Computed values

| crystal | space group | theory | density [g/cm³] | energy above competing phases [meV/atom] | cohesive energy [eV/atom] | states at Fermi level [per eV per atom] |
|---|---|---|---|---|---|---|
| intermetallic CaLaPd₂ | Pmc2₁ | r2SCAN | 6.67 | 8 | 4.33 | 0.64 |